First-principles data

- Ni<sub>3</sub>PdSr<sub>2</sub>Ge<sub>4</sub> (space group #21): v2-sregTM density of states within about 0.4 eV of the Fermi level 0.581 states/eV per atom
- Al<sub>6</sub>Ga<sub>2</sub>N<sub>7</sub>P (space group #156), mercury substituting for aluminum (site 6 of 6), 1 of 18 replaced: r²SCAN density of states within about 0.4 eV of the Fermi level 0.021 states/eV per atom
- PdHfSi (space group #11): r2SCAN+D3(BJ) density of states within about 0.4 eV of the Fermi level 0.282 states/eV per atom
- NbPt3 (space group I4/mmm), neutral Pt vacancy (site 1 of 2), 36-atom cell: GGA-PBEsol density of states within about 0.4 eV of the Fermi level 0.557 states/eV per atom
- Al<sub>4</sub>Pd<sub>3</sub>Ir (space group #146), platinum substituting for iridium, 1 of 4 replaced: optB88-vdW density of states within about 0.4 eV of the Fermi level 0.359 states/eV per atom
- ordered Ga<sub>1.5</sub>Al<sub>1.5</sub>N<sub>2</sub>As (space group #156), neutral nitrogen monovacancy (site 4 of 4), 36 atoms/cell: GGA-PBEsol density of states within about 0.4 eV of the Fermi level 0.215 states/eV per atom
- WTa<sub>2</sub>Zr<sub>2</sub>C<sub>5</sub> (space group #12): HSE06 density of states within about 0.4 eV of the Fermi level 0.218 states/eV per atom
- NbTiZr<sub>4</sub>N<sub>6</sub> (space group #156), neutral nitrogen monovacancy (site 6 of 6), 48 atoms/cell: r²SCAN density of states within about 0.4 eV of the Fermi level 0.365 states/eV per atom
- Zn<sub>5</sub>Ir<sub>6</sub>Ge (space group #65), neutral antisite germanium on the zinc sublattice (site 3 of 3), 36 atoms/cell: rev-vdW-DF2 density of states within about 0.4 eV of the Fermi level 0.353 states/eV per atom
- Mo<sub>7</sub>Ta (space group #123), neutral molybdenum monovacancy (site 3 of 4), 32 atoms/cell: HSE06 density of states within about 0.4 eV of the Fermi level 0.496 states/eV per atom
- Mn<sub>8</sub>Co<sub>2</sub>PtFe (space group #6): HSE06 (remark: doubtful: the cell isn't fully relaxed) density of states within about 0.4 eV of the Fermi level 0.323 states/eV per atom, spin polarisation near the Fermi level -22.40 %, largest spin moment on one atom 4.229 μB
- NiAs-type CuSn (space group #194), nickel substituting for copper, 1 of 16 replaced: GGA-PBEsol density of states within about 0.4 eV of the Fermi level 0.301 states/eV per atom
- Ta5GaSi2 (space group Fmmm), Sn substituting for Ga, 1 in 4: r²SCAN density of states within about 0.4 eV of the Fermi level 0.279 states/eV per atom
- A15 Mo3Si (space group Pm-3n), Cu substituting for Mo, 1 in 24: rVV10 density of states within about 0.4 eV of the Fermi level 0.522 states/eV per atom
- MgIr2O6 (space group P42/mnm): MS0 density of states within about 0.4 eV of the Fermi level 0.461 states/eV per atom
- GaIr<sub>7</sub> (space group #225), nickel substituting for iridium (next to 12 Ir), 3.57% Ni-doped: mBEEF density of states within about 0.4 eV of the Fermi level 0.782 states/eV per atom